Computed values

Formula & Symmetry & Case & Theory & Result & experiment \\
\hline
beryllium dihydride (BeH2) & I-43m & - & DFT (r2SCAN) & crystallographic density Dx 0.60 g cm⁻³; energy above the convex hull of competing phases 21 meV/atom; E_coh per atom 2.89 eV atom⁻¹ & BeH2 (amorphous): density = 0.65 g/cm³ (298 K) \\
Au9K5 & R3m & - & DFT (r2SCAN) & crystallographic density Dx 9.61 g cm⁻³; energy above the convex hull of competing phases 18 meV/atom; E_coh per atom 2.83 eV atom⁻¹; total density of states (TDOS) at EF 0.25 per eV per atom & - \\
Cs2PdBr4 & I4/mmm & - & r2SCAN+rVV10 & crystallographic density Dx 4.03 g cm⁻³; energy above the convex hull of competing phases 25 meV/atom; E_coh per atom 3.07 eV atom⁻¹ & - \\
Zn2MnGa2N5 & P1 & - & r2SCAN+rVV10 & crystallographic density Dx 5.87 g cm⁻³; energy above the convex hull of competing phases 69 meV/atom; E_coh per atom 4.06 eV atom⁻¹ & - \\
Ru4GdSrP4 & P4/mmm & - & DFT (r2SCAN) & crystallographic density Dx 7.49 g cm⁻³; energy above the convex hull of competing phases 14 meV/atom; E_coh per atom 5.52 eV atom⁻¹; total density of states (TDOS) at EF 0.42 per eV per atom & - \\
GdAuGa & Imm2 & - & DFT (r2SCAN) & crystallographic density Dx 11.15 g cm⁻³; energy above the convex hull of competing phases -72 meV/atom; E_coh per atom 4.30 eV atom⁻¹; total density of states (TDOS) at EF 0.34 per eV per atom & - \\
sodium fluoborate (NaBF4) & P6422 & - & DFT-PBE & crystallographic density Dx 2.07 g cm⁻³; energy above the convex hull of competing phases -168 meV/atom; E_coh per atom 4.94 eV atom⁻¹ & NaBF4 (phase not stated): density = 2.47 g/cm³ (298 K, orthorhombic crystals) \\
MnBr2·2H2O & C2/m & - & r2SCAN+U+rVV10 & crystallographic density Dx 3.22 g cm⁻³ & density = 3.102 g/cm³ (single crystal, 298 K, X-ray density, X-ray Weissenberg) \\
Fe3Cs3O2Cl8 & Imm2 & - & r2SCAN+U & crystallographic density Dx 2.47 g cm⁻³ & - \\
dicobalt nitride (Co2N) & Pnnm & - & DFT (r2SCAN) & crystallographic density Dx 7.97 g cm⁻³; energy above the convex hull of competing phases 197 meV/atom; E_coh per atom 4.56 eV atom⁻¹; total density of states (TDOS) at EF 0.30 per eV per atom & density = 7.66 g/cm³ (X-ray density) \\
CeFe2B6 & Immm & - & DFT (r2SCAN) & crystallographic density Dx 6.44 g cm⁻³; energy above the convex hull of competing phases 19 meV/atom; E_coh per atom 6.08 eV atom⁻¹; total density of states (TDOS) at EF 0.29 per eV per atom & - \\
Fe2Sr8P2S7 & C2/m & - & r2SCAN+rVV10 & crystallographic density Dx 3.85 g cm⁻³; E_coh per atom 4.83 eV atom⁻¹; total density of states (TDOS) at EF 0.097 per eV per atom & - \\
ordered CsCd0.5Zn0.5Cl3 & Fm-3m & - & r2SCAN+rVV10 & crystallographic density Dx 4.13 g cm⁻³; energy above the convex hull of competing phases 18 meV/atom; E_coh per atom 3.09 eV atom⁻¹ & - \\
RhCdH & P4/mmm & - & DFT (r2SCAN) & crystallographic density Dx 9.84 g cm⁻³; E_coh per atom 3.05 eV atom⁻¹; total density of states (TDOS) at EF 0.20 per eV per atom & - \\
Ir2Mn6N & Pmma & - & DFT (r2SCAN) & crystallographic density Dx 10.32 g cm⁻³; E_coh per atom 4.67 eV atom⁻¹; total density of states (TDOS) at EF 0.469 per eV per atom & - \\
aluminum oxide chloride (AlOCl) & Pmmn & - & DFT (r2SCAN) & crystallographic density Dx 2.83 g cm⁻³; energy above the convex hull of competing phases -1 meV/atom; E_coh per atom 5.21 eV atom⁻¹ & density = 2.6 g/cm³ (powder, X-ray density, X-ray diffraction) \\
Rb2V2HCl5 & Amm2 & - & r2SCAN+U+rVV10 & crystallographic density Dx 3.04 g cm⁻³ & - \\
AlNbZr2 & P42/mmc & - & DFT (r2SCAN) & crystallographic density Dx 6.32 g cm⁻³; energy above the convex hull of competing phases 113 meV/atom; E_coh per atom 5.54 eV atom⁻¹; total density of states (TDOS) at EF 1.16 per eV per atom & - \\
HgCaO2 & R-3m & - & DFT (r2SCAN) & crystallographic density Dx 6.56 g cm⁻³; energy above the convex hull of competing phases -110 meV/atom; E_coh per atom 3.98 eV atom⁻¹ & - \\
GeCH3F3 & R3m & - & rev-vdW-DF2 & crystallographic density Dx 2.32 g cm⁻³; energy above the convex hull of competing phases 16 meV/atom & - \\
CuMo4B3 & I4/mcm & non-spin-polarized & DFT (r2SCAN) & crystallographic density Dx 8.94 g cm⁻³; E_coh per atom 5.89 eV atom⁻¹; total density of states (TDOS) at EF 0.634 per eV per atom & - \\
SnAu2HgSe4 & I222 & - & r2SCAN+rVV10 & crystallographic density Dx 8.05 g cm⁻³; E_coh per atom 3.04 eV atom⁻¹ & - \\
InBa2TlS4 & Ama2 & - & r2SCAN+rVV10 & crystallographic density Dx 5.53 g cm⁻³; energy above the convex hull of competing phases 37 meV/atom; E_coh per atom 4.27 eV atom⁻¹ & - \\
Hf3Nb2Si3 & P63/mcm & - & DFT-PBE & crystallographic density Dx 9.50 g cm⁻³; energy above the convex hull of competing phases -27 meV/atom; E_coh per atom 6.63 eV atom⁻¹; total density of states (TDOS) at EF 0.62 per eV per atom & - \\
InPd3Ba2 & R-3m & - & DFT (r2SCAN) & crystallographic density Dx 8.28 g cm⁻³; energy above the convex hull of competing phases 74 meV/atom; E_coh per atom 3.72 eV atom⁻¹; total density of states (TDOS) at EF 0.64 per eV per atom & - \\
Mo2P3 & P-6m2 & - & DFT (r2SCAN) & crystallographic density Dx 6.09 g cm⁻³; energy above the convex hull of competing phases 12 meV/atom; E_coh per atom 4.89 eV atom⁻¹; total density of states (TDOS) at EF 0.19 per eV per atom & - \\
Pt2SnSi & P212121 & - & DFT (r2SCAN) & crystallographic density Dx 12.34 g cm⁻³; energy above the convex hull of competing phases 41 meV/atom; E_coh per atom 5.43 eV atom⁻¹; total density of states (TDOS) at EF 0.25 per eV per atom & - \\
rock-salt YTe & Fm-3m & - & DFT (r2SCAN) & crystallographic density Dx 6.14 g cm⁻³; energy above the convex hull of competing phases 36 meV/atom; E_coh per atom 4.71 eV atom⁻¹; total density of states (TDOS) at EF 0.57 per eV per atom & - \\
KCaO7 & C2 & - & DFT (r2SCAN) & crystallographic density Dx 2.32 g cm⁻³; energy above the convex hull of competing phases 74 meV/atom; E_coh per atom 3.50 eV atom⁻¹ & - \\
alpha-Bi2O3 & P21/c & - & r2SCAN+rVV10 & crystallographic density Dx 9.52 g cm⁻³; energy above the convex hull of competing phases -52 meV/atom; E_coh per atom 4.07 eV atom⁻¹ & density = 9.371 g/cm³ (α (bismite), 298 K, X-ray density), cohesive energy = 1735.6 kJ/mol (298 K, standard enthalpy of atomisation) \\
Pd2CaSb & Fm-3m & - & DFT-PBE & crystallographic density Dx 7.93 g cm⁻³; E_coh per atom 3.70 eV atom⁻¹; total density of states (TDOS) at EF 0.46 per eV per atom & - \\
Mn2OCl2 & Fddd & - & r2SCAN+U+rVV10 & crystallographic density Dx 3.65 g cm⁻³; energy above the convex hull of competing phases 61 meV/atom & - \\